{"compound": "amorphous hydrogenated silicon with 10 at.% hydrogen content (simulated as H12Si108)", "system": "reaction Si-Si + NH3 → Si-NH2 + H-Si of one molecule with one Si-Si bond, at one 2.33 Å bond picked as typical, with the attacked Si bonded to 4 Si, and the leaving Si to 4 Si at angles of 98°, 99° and 102° to the bond, at the transition state", "method": "r2SCAN+rVV10", "remark": "a learned potential made the glass; other bonds change too", "net Bader charge of the silicon atom under attack [e]": 0.15, "Bader effective charge of the departing Si atom [e]": 0.15, "Bader effective charge of the N atom originating from the molecule [e]": -1.51, "Bader charge of the transferred hydrogen [e]": -0.53}
{"compound": "organosilicate glass (SiCOH) with CH2 as a quarter of its bridges (modelled as Si32C16O48H32)", "system": "reaction Si-C + HCl → Si-Cl + H-C of one molecule with one Si-C bond, at one 1.87 Å bond picked for a low transition state, with the attacked Si bonded to 2 O and 2 C, and the leaving C to 2 H and 2 Si at angles of 109°, 110° and 111° to the bond, with the molecule beside it, before it reacts", "method": "r2SCAN+rVV10", "remark": "the glass is a bond-switching model", "net Bader charge of the silicon atom under attack [e]": 3.04, "Bader effective charge of the departing C atom [e]": -1.44, "Bader effective charge of the Cl atom originating from the molecule [e]": -0.39, "Bader charge of the transferred hydrogen [e]": 0.37}
{"compound": "amorphous SiO2 with one OH group to six Si (modelled as Si36O75H6)", "system": "reaction Si-O + H2O → Si-OH + H-O of one molecule with one Si-O bond, at one 1.62 Å bond picked as typical, with the attacked Si bonded to 4 O, and the leaving O to 2 Si at an angle of 142° to the bond, at the transition state", "method": "r2SCAN+rVV10", "remark": "the glass is a bond-switching model", "net Bader charge of the silicon atom under attack [e]": 3.24, "Bader effective charge of the departing O atom [e]": -1.55, "Bader effective charge of the O atom originating from the molecule [e]": -1.38, "Bader charge of the transferred hydrogen [e]": 0.64}
{"compound": "organosilicate glass (SiCOH) in porous form (methyl:Si = 2:3, cell formula Si27C18O45H54)", "system": "reaction Si-CH3 + NH3 → Si-NH2 + CH4 of one molecule with one Si-CH3 bond, one bond picked for low TS energy, initial length 1.84 Å, attacked Si coordination: 3 O + 1 C, leaving C coordination: 3 H + 1 Si (109°, 112°, 112° to the bond), values for the product", "method": "r2SCAN+rVV10", "remark": "the glass is a bond-switching model", "net Bader charge of the silicon atom under attack [e]": 3.23, "Bader effective charge of the N atom originating from the molecule [e]": -1.64}
{"compound": "hydrogenated amorphous silicon carbide (SiC:H) with 42% H (modelled as Si40C44H60)", "system": "reaction Si-H + HCl → Si-Cl + H2 of one molecule with one Si-H bond, at one 1.48 Å bond picked as typical, with the attacked Si bonded to H at 1.48, C at 1.92, C at 1.93 and C at 2.03 Å, and the leaving H to 1 Si, at the transition state", "method": "r2SCAN+rVV10", "remark": "the glass is a bond-switching model", "net Bader charge of the silicon atom under attack [e]": 2.44, "Bader effective charge of the departing H atom [e]": -0.14, "Bader effective charge of the Cl atom originating from the molecule [e]": -0.70, "Bader charge of the transferred hydrogen [e]": 0.09}
{"compound": "amorphous SiOCN (hydrogen content 11 at.%, cell composition Si40O40N18C10H14)", "system": "reaction Si-O + H2 → Si-H + H-O of one molecule with one Si-O bond, unreacted molecule next to one representative bond, d(Si–O) = 1.63 Å, ∠Si–O–Si = 160°, attacked Si bound to 3 O + 1 C, leaving O to 2 Si", "method": "r2SCAN+rVV10", "remark": "the glass is a bond-switching model", "net Bader charge of the silicon atom under attack [e]": 3.14, "Bader effective charge of the departing O atom [e]": -1.64, "Bader charge of the molecule-derived attacking H [e]": 0.00, "Bader charge of the transferred hydrogen [e]": -0.01}
{"compound": "amorphous Si4O5N2", "system": "reaction Si-N + HF → Si-F + H-N of one molecule with one Si-N bond, at one 1.71 Å bond picked as typical, with the attacked Si bonded to 1 O and 3 N, and the leaving N to 3 Si at angles of 113° and 119° to the bond, with the molecule beside it, before it reacts", "method": "r2SCAN+rVV10", "remark": "a learned potential made the glass", "net Bader charge of the silicon atom under attack [e]": 3.13, "Bader effective charge of the departing N atom [e]": -2.32, "Bader effective charge of the F atom originating from the molecule [e]": -0.80, "Bader charge of the transferred hydrogen [e]": 0.76}
{"compound": "amorphous SiCN:H with a hydrogen content of 39 at.% (simulation cell Si36N22C28H54)", "system": "reaction Si-C + HBr → Si-Br + H-C of one molecule with one Si-C bond, at one 1.91 Å bond picked as typical, with the attacked Si bonded to 1 N and 3 C, and the leaving C to 4 Si at angles of 99°, 102° and 108° to the bond, in the product", "method": "r2SCAN+rVV10", "remark": "the glass is a bond-switching model; the molecule splits at another bond first", "net Bader charge of the silicon atom under attack [e]": 2.75, "Bader effective charge of the departing C atom [e]": -2.09, "Bader effective charge of the Br atom originating from the molecule [e]": -0.68, "Bader charge of the transferred hydrogen [e]": 0.00}